Calculated properties

crystal & system & functional & remark & reverse activation barrier from the separately adsorbed products [eV] \\
\hline
decomposition of SiH3CH3* to CH3* + SiH3* on t-MoSi2(112) with Si termination and a precoverage of 12.1 O/nm² & A = 1.24 nm² & r²SCAN+rVV10//rev-vdW-DF2 & the same calculation in rev-vdW-DF2 missed its lab check on clean surfaces' barriers; the surface itself rearranges; the layer rearranges into a higher form than its reference, and a lower one may exist; the layer has a lower arrangement that the search missed; may include a further rebuilding of the surface; only an estimate, as no saddle converged & 2.00 \\